{"compound": "2×1-reconstructed Si(100) slab with both atoms of every dimer singly Cl-terminated", "system": "C atom (in CH3; bonded to 3 H, and to Si of the surface) of reacted AlMe2(OiPr) (split into C4H10AlClO (with Cl from the slab, with no bond to the surface) and CH3 (on Si)), θ = 0.85 nm⁻²", "method": "r2SCAN on r2SCAN+rVV10 geometries", "remark": "other products may be lower", "ground-state Bader charge of C [e]": -0.79, "Bader atomic charge q(C) in the core-hole final state, hole charge counted [e]": -1.44, "increase in the adsorbate's Bader electron population with the core hole (an overestimate of the charge transfer)": 0.30}